Simulation summary

According to HSE06, Cu3AlGa2Te6 [Cm] (33% unlike-species pairs, Cm ordering) (remark: doubtful: it includes the strain energy of another functional's geometry) has an energy relative to the P31m ordering of 15.05 meV atom⁻¹.